DFT results

crystal & symmetry & case & functional & remark & result \\
\hline
pristine NiAl (110) facet & - & F atom (bonded to 2 Al of the surface) of reacted ClF3 (split into Cl (on Al and Ni) and 3 × F (on Al)), coverage = 1.08/nm2 & PBEsol ΔSCF on r2SCAN+rVV10 geometries & not checked against measurements; other products may be lower & core-level shift (CLS) of F 1s, after addition of the surface's pre-adsorption work function, with respect to the mean over the distinct F atoms bound to Cl in the free ClF$_3$ molecule -3.02 eV \\
Cr3Si-type PtNb$_3$ & - & geometry optimized at the r²SCAN level & HSE & the lattice has imaginary phonons at 295 K in one or more functionals & ρλ at constant λ 14.7 ×10⁻¹⁶ Ω m² \\
Ir(111)/VSi$_2$(0001) (fcc/C40) heterointerface & - & ordered bottom → top, 3:1 lateral supercell, strained ≤2%, close-packed directions in parallel & r²SCAN & this method missed its lab check; an idealized interface & work of adhesion of VSi$_2$ on Ir 4.90 J m-2 \\
hydroxylated monoclinic ZrO$_2$ (-111) surface with a bridging OH density of 4.5 nm⁻² & - & HfCl4 adsorbed on a full inhibitor layer of trimethoxy(propyl)silane (bound by Si(nPr)(OMe)3 + H* → SiC5H13O2* + CH4O; 2.3 per nm²), less one molecule per cell,, simulation cell cross-section 1.33 nm² & ωB97M-V//r2SCAN+rVV10 & not checked against measurements & non-dissociative adsorption energy (negative if bound) -3.52 eV \\
the reaction Al(C2H5)F2* → Al(C2H5)F* + F* on Al-terminated Al3Ta(110) & - & - & optB88-vdW//rev-vdW-DF2 & this method puts whole depositions too far uphill & surface reaction energy ΔE, each adsorbate in its own cell 0.75 eV \\
the gas-phase dissociative electron attachment e⁻ + AsOBr2 → AsBr2⁻ + O & - & - & ωB97M-V//ωB97X-D3(BJ) & not checked against measurements; a ground state's spin is unsure & reaction threshold energy from thermochemistry at 0 K 1.35 eV \\
amorphous In-Ga-Zn oxide (In:Ga:Zn = 4:1:1) & - & O atom (neighbours In at 2.06 Å (which has 5 O), In at 2.11 Å (5 O), In at 2.12 Å (5 O); 2.57 Å from the defect) at an O vacancy holding one H (charge +1; as H on metal; the missing O was bonded to 2 In and 2 Ga; nearest metals Ga at 1.8 Å, Ga at 2.0 Å, In at 2.3 Å, In at 2.4 Å and Ga at 3.4 Å) & HSE06 ΔSCF on r2SCAN geometries & not checked against measurements; a learned potential made the glass; without the cell's charged background, about 0.2 eV higher per unit of positive charge & ΔE$_B$(O 1s) with respect to the pristine-film O average 0.13 eV \\
protolytic cleavage of a ligand from TiF$_4$ by CH$_3$CH(CH$_3$)OH yielding Ti(CH$_3$CH(CH$_3$)O)F$_3$ and HF in the gas phase & - & - & ωB97M-V//ωB97X-D3(BJ) & - & Eckart tunneling correction factor for the highest transition state at 100 °C 1.2; Eckart tunneling correction factor for the highest transition state at 200 °C 1.1; Eckart tunneling correction factor for the highest transition state at 300 °C 1.1; Eckart tunneling correction factor for the highest transition state at 400 °C 1.1 \\
α-AlF3 & R-3c & S on F's site, with the pure elements as reservoirs & rev-vdW-DF2 with HSE06 band edges & not checked against measurements & ΔH$_f$ (E$_F$ = E$_{VBM}$ + E$_g$/2) 6.85 eV; preferred defect charge q with the electron chemical potential at mid-gap 0.00 e \\
L12 Rh$_3$V & - & geometry optimized at the r²SCAN level & r2SCAN + SOC & - & ballistic conductance per unit area across the (001) plane 0.836 ×10¹⁵ S/m²; ballistic conductance per unit area across the (110) plane 0.778 ×10¹⁵ S/m²; ballistic conductance per unit area across the (111) plane 0.796 ×10¹⁵ S/m² \\
a parallel bilayer of BN in Ab Ab stacking & - & sites lettered from the bottom, anions in capitals & LDA & not checked against measurements & energy relative to Ab Bc stacking 26.43 meV per unit cell; interlayer separation measured between the facing planes of atoms 3.581 Å \\
the gas-phase reaction Y(OiPr)3 + H2O → Y(OH)(OiPr)2 + iPrOH & - & - & ωB97M(2)//PBE0-D3(BJ) & not checked against measurements & 298 K reaction enthalpy 7.3 kJ mol⁻¹ \\
aluminum (Al) & Fm-3m & Si randomly substituted for Al, concentration of 5.8 per 100 host sites, no thermal vibrations, isotropic average & LDA + Kubo-Greenwood on PBEsol geometries & not checked against measurements & residual (zero-temperature) resistivity 2.7 μΩ cm; residual electrical resistivity normalized by defect concentration 0.47 μΩ cm per % of sites \\
fcc nickel & - & substitutional W impurity ($\mathrm{W_{Ni}}$) & GGA-PBEsol & - & m$_{loc}$ (solute) -0.2 Bohr magnetons; difference in total spin moment between the defective and perfect supercells, M(defect) − M(perfect) -5.7 Bohr magnetons \\
aqueous oxidation of the Si-Si bond of SiH2-SiH2 in the ring SiH2(SiH2)3 (a cluster model of amorphous silicon) by peracetic acid & - & 1 M etchant plus 3 more explicit water molecules, one-step oxidation channel, not the lowest channel identified & ωB97M-V/SMD//B3LYP-D4 & this method missed its lab check & overall free-energy barrier ΔG‡ (25 °C, largest climb from the reactants or any earlier minimum) 93.6 kJ mol⁻¹ \\
the gas-phase dissociation SnCpMe3⁻ (rearranged) → SnCpMe2 + CH3⁻ & - & - & ωB97M-V//ωB97X-D3(BJ) & not checked against measurements & ΔE of dissociation at 0 K 2.90 eV \\